First-principles data

Q: What does HSE06 on r2SCAN geometries give for an O atom (bonded to 1 Ga and 2 Zn; 3.08 Å from the defect) at an O vacancy (charge +2; the missing O was bonded to 1 In and 2 Ga; nearest metals In at 2.1 Å, Ga at 2.6 Å, Ga at 2.6 Å, In at 3.3 Å and Zn at 3.4 Å) in low-density a-InGaZnO4 model with ρ = 5.53 g·cm⁻³ (remark: such values missed their lab check; a learned potential made the glass)?
A: The nuclear quadrupole coupling constant C_Q of ¹⁷O is 5.76 MHz.

Q: What does HSE06 on r2SCAN geometries give for an O atom (bonded to 3 In and 1 Ga; 2.05 Å from the defect) at an O vacancy holding two H (charge +2; as one H on metal and a hydroxyl; the missing O was bonded to 2 In and 2 Zn; nearest metals In at 2.0 Å, Zn at 2.2 Å, In at 2.4 Å, Zn at 2.7 Å and Zn at 3.1 Å) in amorphous oxide with a metal composition of In:Ga:Zn = 3:1:1 (remark: such values missed their lab check; a learned potential made the glass)?
A: The nuclear quadrupole coupling constant C_Q of ¹⁷O is 3.05 MHz.

Q: What does HSE06 on r2SCAN geometries give for an O atom (bonded to 2 In, 1 Ga and 1 Zn; 3.39 Å from the defect) at interstitial H (charge -1; as a hydroxyl; nearest metals Zn at 2.4 Å, In at 2.6 Å, In at 2.7 Å, In at 2.7 Å and In at 2.8 Å) in amorphous In-Ga-Zn oxide (In:Ga:Zn = 5:1:3) (remark: such values missed their lab check; a learned potential made the glass; it may ionize in a larger cell; metals trap two of the electrons, and in HSE06 such forms are almost never as stable as charge +1)?
A: The nuclear quadrupole coupling constant C_Q of ¹⁷O is 0.72 MHz.

Task: estimate the HSE06 on r2SCAN geometries result for an O atom (bonded to 1 In and 2 Ga; 3.77 Å from the defect) at an O vacancy holding two H (charge +2; as one H on metal and a hydroxyl; the missing O was bonded to 3 In; nearest metals In at 2.0 Å, In at 2.2 Å, In at 2.2 Å, Ga at 3.0 Å and Zn at 3.1 Å) in amorphous In-Ga-Zn oxide (In:Ga:Zn = 4:2:3) (remark: such values missed their lab check; a learned potential made the glass).
Answer: nuclear quadrupole coupling constant C_Q of ¹⁷O 4.68 MHz

Task: estimate the DFT (r2SCAN) result for an O atom (bonded to 3 Ga at 1.84 to 2.01 Å) in amorphous Ga-Zn-O with Ga:Zn = 1:1 (pristine, quenched model 2) (remark: such values missed their lab check; a learned potential made the glass).
Answer: nuclear quadrupole coupling constant C_Q of ¹⁷O 5.96 MHz and asymmetry parameter of the nuclear quadrupole interaction 0.24

Task: estimate the LAK on r2SCAN geometries result for an O atom (bonded to 2 In and 1 Zn; 3.26 Å from the defect) at an O vacancy (charge 0; the missing O was bonded to 3 Ga; nearest metals Ga at 1.6 Å, Ga at 1.6 Å, Ga at 2.4 Å, Ga at 3.2 Å and Zn at 3.4 Å) in amorphous oxide with a metal composition of In:Ga:Zn = 1:2:1 (remark: such values missed their lab check; a learned potential made the glass).
Answer: nuclear quadrupole coupling constant C_Q of ¹⁷O 4.96 MHz

Q: What does LAK on r2SCAN geometries give for an O atom (bonded to 3 In and 1 Zn at 2.00 to 2.25 Å) in amorphous In-Zn-O with In:Zn = 1:1 (pristine, quenched model 2) (remark: such values missed their lab check; a learned potential made the glass)?
A: The nuclear quadrupole coupling constant C_Q of ¹⁷O is 2.27 MHz.

Task: estimate the LAK on r2SCAN geometries result for an O atom (bonded to 2 In and 1 Ga; 2.97 Å from the defect) at an O vacancy holding one H (charge -1; as H on metal; the missing O was bonded to 1 In, 1 Ga and 1 Zn; nearest metals In at 2.2 Å, In at 2.6 Å, Ga at 3.3 Å, Zn at 3.6 Å and Ga at 3.8 Å) in amorphous oxide with a metal composition of In:Ga:Zn = 2:1:1 (remark: such values missed their lab check; a learned potential made the glass; it may ionize in a larger cell; metals trap two of the electrons, and in HSE06 such forms are almost never as stable as charge +1; includes a lasting rearrangement of the glass).
Answer: nuclear quadrupole coupling constant C_Q of ¹⁷O 5.26 MHz

Q: What does HSE06 on r2SCAN geometries give for an O atom (bonded to 3 In and 1 Ga; 2.65 Å from the defect) at interstitial H (charge +1; as a hydroxyl; nearest metals In at 2.7 Å, In at 2.7 Å, Ga at 2.8 Å, In at 2.8 Å and In at 2.9 Å) in amorphous In-Ga-O with In:Ga = 1:1 (remark: such values missed their lab check; a learned potential made the glass; includes a lasting rearrangement of the glass)?
A: The nuclear quadrupole coupling constant C_Q of ¹⁷O is -2.27 MHz.

Task: estimate the LAK on r2SCAN geometries result for an O atom (bonded to 1 In and 3 Zn; 3.09 Å from the defect) at an O vacancy holding one H (charge -1; as H on metal; the missing O was bonded to 1 In, 1 Ga and 2 Zn; nearest metals Zn at 2.0 Å, In at 2.1 Å, Zn at 2.3 Å, Ga at 2.4 Å and Zn at 2.9 Å) in amorphous oxide with a metal composition of In:Ga:Zn = 5:1:6 (remark: such values missed their lab check; a learned potential made the glass; it may ionize in a larger cell; metals trap two of the electrons, and in HSE06 such forms are almost never as stable as charge +1).
Answer: nuclear quadrupole coupling constant C_Q of ¹⁷O 2.90 MHz

Task: estimate the HSE06 on r2SCAN geometries result for an O atom (bonded to 4 In at 2.13 to 2.53 Å) in amorphous In-Ga-O with In:Ga = 3:1 (pristine, quenched model 1) (remark: such values missed their lab check; a learned potential made the glass).
Answer: nuclear quadrupole coupling constant C_Q of ¹⁷O 2.63 MHz

Q: What does LAK on r2SCAN geometries give for an O atom (bonded to 2 In and 1 Ga; to 3 In and 1 Ga without the defect; 3.72 Å from the defect) at interstitial H (charge -1; as a hydroxyl; nearest metals Ga at 2.4 Å, In at 2.6 Å, In at 2.7 Å, In at 2.8 Å and In at 3.2 Å) in amorphous oxide with a metal composition of In:Ga:Zn = 4:1:1 (remark: such values missed their lab check; a learned potential made the glass; metals trap two of the electrons, and in HSE06 such forms are almost never as stable as charge +1; includes a lasting rearrangement of the glass)?
A: The nuclear quadrupole coupling constant C_Q of ¹⁷O is 4.55 MHz.

Task: estimate the LAK on r2SCAN geometries result for an O atom (bonded to 2 In and 1 Zn; to 2 In and 2 Zn without the defect; 2.38 Å from the defect) at an O vacancy holding one H (charge +1; as H on metal; the missing O was bonded to 1 In, 2 Ga and 1 Zn; nearest metals Ga at 1.8 Å, Zn at 2.0 Å, Ga at 2.3 Å, In at 2.6 Å and In at 3.3 Å) in amorphous In-Ga-Zn oxide (In:Ga:Zn = 2:1:3) (remark: such values missed their lab check; a learned potential made the glass).
Answer: nuclear quadrupole coupling constant C_Q of ¹⁷O 3.25 MHz

Task: estimate the HSE06 on r2SCAN geometries result for an O atom (bonded to 1 In and 2 Ga; 2.55 Å from the defect) at interstitial H (charge +1; as a hydroxyl; nearest metals Ga at 2.6 Å, In at 2.6 Å, Ga at 2.7 Å, In at 2.8 Å and In at 3.0 Å) in amorphous oxide with a metal composition of In:Ga:Zn = 2:3:1 (remark: such values missed their lab check; a learned potential made the glass).
Answer: nuclear quadrupole coupling constant C_Q of ¹⁷O 4.62 MHz

Task: estimate the r2SCAN with semicore states result for an O atom (bonded to 2 In, 1 Ga and 1 Zn at 1.90 to 2.25 Å) in amorphous oxide with a metal composition of In:Ga:Zn = 1:1:2 (pristine, quenched model 1) (remark: such values missed their lab check; a learned potential made the glass).
Answer: nuclear quadrupole coupling constant C_Q of ¹⁷O 4.06 MHz

Q: What does HSE06 on r2SCAN geometries give for an O atom (bonded to 2 Ga; 2.69 Å from the defect) at interstitial H (charge -1; as a hydroxyl; nearest metals Ga at 2.4 Å, Ga at 2.5 Å, Ga at 2.5 Å, Ga at 2.6 Å and Ga at 2.9 Å) in amorphous form of Ga2O3 (remark: such values missed their lab check; a learned potential made the glass; metals trap two of the electrons, and in HSE06 such forms are almost never as stable as charge +1)?
A: The nuclear quadrupole coupling constant C_Q of ¹⁷O is 5.34 MHz.

Task: estimate the HSE06 on r2SCAN geometries result for an O atom (bonded to 1 Ga and 2 Zn at 1.81 to 1.99 Å) in amorphous oxide with a metal composition of In:Ga:Zn = 1:3:2 (pristine, quenched model 3) (remark: such values missed their lab check; a learned potential made the glass).
Answer: nuclear quadrupole coupling constant C_Q of ¹⁷O 6.43 MHz

Q: What does LAK on r2SCAN geometries give for an O atom (bonded to 2 Ga and 1 Zn; 2.68 Å from the defect) at an O vacancy holding one H (charge +1; as H on metal; the missing O was bonded to 1 Ga and 3 Zn; nearest metals Ga at 1.8 Å, Zn at 1.9 Å, Zn at 2.4 Å, Zn at 3.0 Å and Zn at 3.2 Å) in amorphous Ga-Zn-O with Ga:Zn = 1:2 (remark: such values missed their lab check; a learned potential made the glass; the sign means little, as η is near 1)?
A: The nuclear quadrupole coupling constant C_Q of ¹⁷O is -4.12 MHz.

Task: estimate the DFT (r2SCAN) result for an O atom (bonded to 2 Ga and 1 Zn; 3.26 Å from the defect) at an O vacancy holding one H (charge +1; as H on metal; the missing O was bonded to 3 Ga; nearest metals Ga at 1.8 Å, Ga at 2.0 Å, Ga at 2.3 Å, Zn at 3.2 Å and Ga at 3.3 Å) in amorphous Ga-Zn oxide (Ga:Zn = 2:1) (remark: such values missed their lab check; a learned potential made the glass).
Answer: nuclear quadrupole coupling constant C_Q of ¹⁷O 6.20 MHz and asymmetry parameter of the nuclear quadrupole interaction 0.63

Q: What does LAK on r2SCAN geometries give for an O atom (bonded to 1 In and 3 Zn at 1.88 to 2.22 Å) in amorphous In-Zn-O with In:Zn = 1:5 (pristine, quenched model 1) (remark: such values missed their lab check; a learned potential made the glass)?
A: The nuclear quadrupole coupling constant C_Q of ¹⁷O is 4.91 MHz.

Task: estimate the HSE06 on r2SCAN geometries result for an O atom (bonded to 4 In; 3.12 Å from the defect) at interstitial H (charge -1; as a hydroxyl; nearest metals In at 2.5 Å, In at 2.6 Å, In at 2.6 Å, In at 2.7 Å and In at 3.0 Å) in amorphous In-Zn oxide (In:Zn = 5:1) (remark: such values missed their lab check; a learned potential made the glass; it may ionize in a larger cell; metals trap two of the electrons, and in HSE06 such forms are almost never as stable as charge +1; includes a lasting rearrangement of the glass).
Answer: nuclear quadrupole coupling constant C_Q of ¹⁷O 4.06 MHz

Task: estimate the DFT (r2SCAN) result for an O atom (bonded to 1 In and 3 Zn; 2.68 Å from the defect) at interstitial H (charge -1; as H on metal; nearest metals Ga at 1.6 Å, Zn at 1.9 Å, Zn at 2.6 Å, Ga at 2.7 Å and Ga at 3.1 Å) in amorphous oxide with a metal composition of In:Ga:Zn = 1:3:6 (remark: such values missed their lab check; a learned potential made the glass; usually not the lowest form at this charge).
Answer: nuclear quadrupole coupling constant C_Q of ¹⁷O 2.39 MHz and asymmetry parameter of the nuclear quadrupole interaction 0.78

Task: estimate the HSE06 on r2SCAN geometries result for an O atom (bonded to 1 Ga and 3 Zn; 3.02 Å from the defect) at interstitial H (charge -1; as H on metal; nearest metals Zn at 1.6 Å, Zn at 1.7 Å, Zn at 3.2 Å, Zn at 3.2 Å and Zn at 3.2 Å) in amorphous Ga-Zn-O with Ga:Zn = 1:5 (remark: such values missed their lab check; a learned potential made the glass; usually not the lowest form at this charge; the sign means little, as η is near 1).
Answer: nuclear quadrupole coupling constant C_Q of ¹⁷O 2.86 MHz

Task: estimate the r2SCAN with semicore states result for an O atom (bonded to 1 In and 3 Zn at 1.95 to 2.21 Å) in amorphous In-Zn-O with In:Zn = 1:3 (pristine, quenched model 2) (remark: such values missed their lab check; a learned potential made the glass).
Answer: nuclear quadrupole coupling constant C_Q of ¹⁷O -2.15 MHz

Q: What does DFT (r2SCAN) give for an O atom (bonded to 3 Ga at 1.86 to 1.97 Å) in amorphous In-Ga oxide (In:Ga = 1:5) (defect-free, quenched sample 1) (remark: such values missed their lab check; a learned potential made the glass)?
A: The nuclear quadrupole coupling constant C_Q of ¹⁷O is 6.73 MHz and the asymmetry parameter of the nuclear quadrupole interaction is 0.47.

Q: What does r2SCAN with semicore states give for an O atom (bonded to 2 In and 1 Ga at 1.91 to 2.19 Å) in amorphous In-Ga-O with In:Ga = 2:1 (pristine, quenched model 1) (remark: such values missed their lab check; a learned potential made the glass)?
A: The nuclear quadrupole coupling constant C_Q of ¹⁷O is 4.54 MHz.

Task: estimate the DFT (r2SCAN) result for an O atom (bonded to 2 In, 1 Ga and 1 Zn at 2.00 to 2.18 Å) in amorphous oxide with a metal composition of In:Ga:Zn = 2:1:2 (pristine, quenched model 4) (remark: such values missed their lab check; a learned potential made the glass).
Answer: nuclear quadrupole coupling constant C_Q of ¹⁷O 2.80 MHz and asymmetry parameter of the nuclear quadrupole interaction 0.52

Task: estimate the LAK on r2SCAN geometries result for an O atom (bonded to 2 In and 1 Ga at 1.95 to 2.10 Å) in amorphous oxide with a metal composition of In:Ga:Zn = 3:1:2 (pristine, quenched model 1) (remark: such values missed their lab check; a learned potential made the glass).
Answer: nuclear quadrupole coupling constant C_Q of ¹⁷O 4.42 MHz

Task: estimate the HSE06 on r2SCAN geometries result for an O atom (bonded to 2 In and 2 Zn at 2.00 to 2.19 Å) in amorphous In-Zn-O with In:Zn = 2:1 (pristine, quenched model 1) (remark: such values missed their lab check; a learned potential made the glass).
Answer: nuclear quadrupole coupling constant C_Q of ¹⁷O -2.80 MHz

Task: estimate the DFT (r2SCAN) result for an O atom (bonded to 1 In and 2 Ga at 1.85 to 2.21 Å) in amorphous oxide with a metal composition of In:Ga:Zn = 2:2:1 (pristine, quenched model 2) (remark: such values missed their lab check; a learned potential made the glass).
Answer: nuclear quadrupole coupling constant C_Q of ¹⁷O 5.15 MHz and asymmetry parameter of the nuclear quadrupole interaction 0.22